{"compound": "Ge at the Σ11 (332)[1-10] symmetric tilt grain boundary in bcc Mo", "system": "one solute atom per 0.93 nm²", "method": "RPBE", "remark": "the same calculation in r2SCAN missed its lab check", "ΔE_seg for the most stable segregation site, bulk Mo substitutional reference (negative = attractive) [eV]": -0.59}
{"compound": "Co at the Mo(110)/N-terminated wurtzite AlN(000-1) coincidence interface", "system": "substitutional at the most loosely packed Mo site, 0.84 nm² per solute, 6:5 supercell matching, rotation 19.5°, in-plane strain in AlN of 1.4% and -0.6%", "method": "r2SCAN", "remark": "not checked against measurements; an idealized interface, with no sites tried inside the AlN", "solute segregation energy, referenced to a substitutional site in bulk Mo (negative values favour segregation) [eV]": -0.05}
{"compound": "Ag at the coincidence interface of Mo(110) with two sheets of graphene", "system": "one solute atom per 1.12 nm², matched at 16:22 surface cells, rotated by 6.2°, graphene strained by -0.1% and -2.6%", "method": "RPBE+D4", "remark": "not checked against measurements; an idealized interface, with no sites tried inside the graphene; its dispersion energy is unsure; its electronic state is unsure", "ΔE_seg for the most stable segregation site, bulk Mo substitutional reference (negative = attractive) [eV]": -1.32}
{"compound": "Cu-segregated Mo(001)/TiN(001) coincidence interface", "system": "solute replacing Mo, d = 1.6 Å from the interface plane, solute density 1/0.79 nm⁻², coincidence cell 8:9, twist 45°, ε(TiN) = -0.7%, -0.7%", "method": "r2SCAN", "remark": "not checked against measurements; an idealized interface, with no sites tried inside the TiN", "solute segregation energy, referenced to a substitutional site in bulk Mo (negative values favour segregation) [eV]": -0.85}
{"compound": "Fe at the Mo/SiO2 coincidence phase boundary, (110) plane of Mo against the O-terminated (0001) plane of α-quartz SiO2", "system": "areal solute density 1/1.19 nm⁻², commensurate 17:6 surface cells, θ = 4.7°, ε(SiO2) = -0.9%, -4.3%", "method": "RPBE", "remark": "not checked against measurements; an idealized interface, with no sites tried inside the SiO2; the partner has distorted", "ΔE_seg for the most stable segregation site, bulk Mo substitutional reference (negative = attractive) [eV]": -0.63}
{"compound": "interfacial Mg in the Mo(110)/N-TaN(0001) coincidence interface (N-terminated TaN, WC structure type)", "system": "areal solute density 1/1.05 nm⁻², commensurate 15:14 surface cells, θ = 0.4°, ε(TaN) = 1.4%, -0.7%", "method": "RPBE", "remark": "not checked against measurements; an idealized interface, with no sites tried inside the TaN", "ΔE_seg for the most stable segregation site, bulk Mo substitutional reference (negative = attractive) [eV]": -1.04}
{"compound": "Pt at the coincidence interface of Mo(110) with β-Si3N4(0001)", "system": "substituting for Mo 1.0 Å from the interface plane, one solute atom per 1.05 nm², matched at 15:2 surface cells, rotated by 19.5°, Si3N4 strained by 3.6% and 1.5%", "method": "r2SCAN", "remark": "not checked against measurements; an idealized interface, with no sites tried inside the Si3N4", "solute segregation energy, referenced to a substitutional site in bulk Mo (negative values favour segregation) [eV]": -0.56}
{"compound": "Sn at the coincidence interface of Mo(110) with Si-terminated 3C-SiC(111)", "system": "one solute atom per 0.84 nm², matched at 6:5 surface cells, rotated by 19.5°, SiC strained by 2.3% and 0.2%", "method": "RPBE", "remark": "not checked against measurements; an idealized interface, with no sites tried inside the SiC", "ΔE_seg for the most stable segregation site, bulk Mo substitutional reference (negative = attractive) [eV]": -0.16}
{"compound": "Mn solute at the CSL-matched Mo(110)‖Ti(0001) interface", "system": "interfacial solute density of one atom per 1.05 nm², 15:14 surface cells in coincidence at 0.4°, titanium layer strained by 1.4% and -0.6%", "method": "PBEsol", "remark": "not checked against measurements; an idealized interface, with no sites tried inside the Ti; the partner has distorted", "ΔE_seg for the most stable segregation site, bulk Mo substitutional reference (negative = attractive) [eV]": -1.86}
{"compound": "Ag at the coincidence interface of Mo(110) with Ru(0001)", "system": "one solute atom per 1.05 nm², matched at 15:16 surface cells, rotated by 24.7°, Ru strained by 3% and 0.9%", "method": "r2SCAN", "remark": "not checked against measurements; an idealized interface, with no sites tried inside the Ru", "ΔE_seg for the most stable segregation site, bulk Mo substitutional reference (negative = attractive) [eV]": -0.68}